Calculated properties

Compound	Symmetry	System	experiment	Functional	Remark	Result
RuPd2NiGe2	P-4m2	Cd substituting for Pd, 1 in 8	-	PBEsol	-	lattice parameter a 3.689 Å; c lattice constant 6.351 Å; average distance from the impurity site to the 13 nearest atoms 2.949 Å; relative change in mean atomic volume 2.074 %
Ge3N4	I-43d	C substituting for N, 12.5% C	-	PBE	-	lattice parameter a 6.922 Å; average distance from the impurity site to the 3 nearest atoms 1.914 Å; relative change in mean atomic volume 2.071 %
ZrO2	P42/nmc	(100) surface, 5.4 Å film	ZrO2 (phase not stated): electron affinity = 2.07 eV	LDA	-	EA 2.47 eV
CsKB6H6	F-43m	-	-	PBEsol	-	crystallographic density D_x 2.124 g/cm3; nearest-neighbor distance averaged over all atoms 1.504 Å; lattice parameter a 9.125 Å; average nearest-neighbor distance around K (CN = 24) 3.313 Å; average nearest-neighbor distance around Cs (CN = 24) 3.313 Å
SnSi2(101)	I4_1/amd	12.0 Å film, hydrogen-capped	-	PBE	-	theoretical bandgap energy 0.55 eV
Hf3Ta3BC5	P1	C-site O (O(C)) (site 1 of 5), 1 in 15	-	PBEsol	-	lattice parameter a 3.209 Å; lattice parameter b 6.431 Å; c lattice constant 7.175 Å; average distance from the impurity site to the 6 nearest atoms 2.335 Å; relative change in mean atomic volume 0.093 %
PtNi3GeSi3	Pm	-	-	WC	-	density of states within about 0.4 eV of the Fermi energy 0.304 states/eV per atom
tin carbide (SnC)	P3m1	(11-20) surface, 7.2 Å film	-	PBE	-	nearest-neighbor distance averaged over all atoms 1.906 Å; film thickness measured between the outermost atomic centers 6.069 Å; shortest interatomic distance 1.294 Å
hafnium tetrachloride (HfCl4)	P2/c	-	formation enthalpy = -991 kJ/mol	LDA	doubtful: it includes the strain energy of another functional's geometry	E_f -2.04 eV per atom
ordered GaAs0.25P0.75	P-43m	As-site Sb (Sb(As)), 1 in 4	-	AM05	doubtful: it includes the strain energy of another functional's geometry	energy of substitution 0.80 eV
NbPtSSe3	P3m1	neutral Nb-site vacancy (V(Nb)), 24-atom cell, from the pure elements	-	PET-OMat-S (machine-learned potential)	doubtful: it includes the strain energy of another functional's geometry	formation energy 3.51 eV
CoNiSi4	P4/mmm	(101) surface, 12.4 Å film	-	PBE	-	surface energy per unit area 1.31 J/m^2